{"formula": "clean GaAs(110) slab", "case": "surface Ga atom (bonded to 3 As, and to O of the adsorbate; 0.2 Å below the adsorbate-free surface's top heavy atom) beside the adsorbed product of the step H2O → OH* + H* (H2O dissociates at a bond to H), surface coverage 0.74 nm⁻²", "xc": "r2SCAN ΔSCF on r2SCAN+rVV10 geometries", "remark": "its lab check passed, but had no case like this; its calibration, in a metal, may not carry over; the product may have lower forms", "BE(Ga 2p3/2) relative to E_vac of the surface prior to adsorption (single-line experimental calibration) [eV]": 1121.60}
{"formula": "bare Si0.5Ge0.5(100) in the p(2×2) buckled-dimer reconstruction", "case": "Ga atom (in C2H6Ga; bonded to 2 C, and to Ge of the surface) of reacted GaMe3 (split into C2H6Ga (on Ge) and CH3 (on Si)), surface coverage 0.82 nm⁻²", "xc": "HSE06 ΔSCF on r2SCAN+rVV10 geometries", "remark": "its lab check passed, but had no case like this; one random arrangement of the alloy; its calibration, in a metal, may not carry over; other products may be lower", "BE(Ga 2p3/2) relative to E_vac of the surface prior to adsorption (single-line experimental calibration) [eV]": 1122.06}
{"formula": "bare GaN(10-10)", "case": "surface Ga atom (bonded to 3 N, and to N of the adsorbate; level with the adsorbate-free surface's top heavy atom; Ga-N 1.86 to 2.00 Å, Ga-adsorbate N 2.15 Å) beside the adsorbed product of the step NH3 → NH2* + H* (NH3 dissociates at a bond to H), coverage 1.01 per nm²", "xc": "PBEsol ΔSCF on r2SCAN+rVV10 geometries", "remark": "its lab check passed, but had no case like this; its calibration, in a metal, may not carry over; the product may have lower forms", "BE(Ga 2p3/2) relative to E_vac of the surface prior to adsorption (single-line experimental calibration) [eV]": 1121.79}
{"formula": "bare (010)-oriented β-Ga2O3 surface", "case": "surface Ga atom (bonded to 3 O, and to O of the adsorbate; 0.2 Å below the adsorbate-free surface's top heavy atom; one of 2 alike) beside intact adsorbed Mo(CO)6, surface coverage 0.73 nm⁻²", "xc": "PBEsol ΔSCF on r2SCAN+rVV10 geometries", "remark": "its lab check passed, but had no case like this; the surface is metastable, as it has a lower form; its calibration, in a metal, may not carry over", "BE(Ga 2p3/2) relative to E_vac of the surface prior to adsorption (single-line experimental calibration) [eV]": 1122.91}
{"formula": "(111) surface of iridium with 25% of its fcc hollows occupied by oxygen in a 2×2 superstructure", "case": "Ga atom (in Cl2Ga; bonded to 2 Cl, and to 2 Ir of the surface) of reacted GaCl3 (split into Cl2Ga (on Ir) and Cl (on Ir)), surface coverage 0.98 nm⁻²", "xc": "PBEsol ΔSCF on r2SCAN+rVV10 geometries", "remark": "its lab check passed, but had no case like this; its calibration, in a metal, may not carry over; other products may be lower", "Ga 2p3/2 binding energy (referenced to the Fermi level, calibrated to one measured line) [eV]": 1116.70}
{"formula": "clean In0.5Ga0.5As(110) slab", "case": "surface Ga atom (bonded to 3 As, and to S of the adsorbate; 0.6 Å below the adsorbate-free surface's top heavy atom) beside intact adsorbed EtSH, surface coverage 0.69 nm⁻²", "xc": "r2SCAN ΔSCF on r2SCAN+rVV10 geometries", "remark": "its lab check passed, but had no case like this; the alloy is an ordered stand-in; its calibration, in a metal, may not carry over", "BE(Ga 2p3/2) relative to E_vac of the surface prior to adsorption (single-line experimental calibration) [eV]": 1121.85}
{"formula": "amorphous InGaZnO4 with 6.9 OH per nm²", "case": "Ga atom (in C2H7GaNO; bonded to O and N, and to 2 O of the surface) of the adsorbed product of the step O-Ga(NMe2)2* + H2O → O-Ga(NMe2)(OH)* + HNMe2 (earlier: Ga(NMe2)3 monomer binds at O-H and loses NMe2 as HNMe2), coverage 0.86 per nm²", "xc": "PBEsol ΔSCF on r2SCAN+rVV10 geometries", "remark": "its lab check passed, but had no case like this; one small patch, and a learned potential made the glass; the surface is metastable, as it has a lower form; its calibration, in a metal, may not carry over; the product may have lower forms", "BE(Ga 2p3/2) relative to E_vac of the surface prior to adsorption (single-line experimental calibration) [eV]": 1122.20}
{"formula": "hydroxylated rutile SnO2(110) with surface densities of 4.7 terminal and 4.7 bridging OH per nm²", "case": "Ga atom (in C2H6Ga; bonded to 2 C, and to 2 O of the surface) of the adsorbed product of the step O-H* + GaMe3 → O-GaMe2* + CH4, surface coverage 0.78 nm⁻²", "xc": "HSE06 ΔSCF on r2SCAN+rVV10 geometries", "remark": "its lab check passed, but had no case like this; its calibration, in a metal, may not carry over; the product may have lower forms", "BE(Ga 2p3/2) relative to E_vac of the surface prior to adsorption (single-line experimental calibration) [eV]": 1122.34}
{"formula": "hydroxylated monoclinic ZrO2(-111), with 4.5 bridging OH per nm²", "case": "Ga atom (in C2H6Ga; bonded to 2 C, and to 2 O of the surface) of the adsorbed product of the step O-H* + GaMe3 → O-GaMe2* + CH4, coverage 0.75 per nm²", "xc": "PBEsol ΔSCF on r2SCAN+rVV10 geometries", "remark": "its lab check passed, but had no case like this; its calibration, in a metal, may not carry over; the product may have lower forms", "BE(Ga 2p3/2) relative to E_vac of the surface prior to adsorption (single-line experimental calibration) [eV]": 1121.19}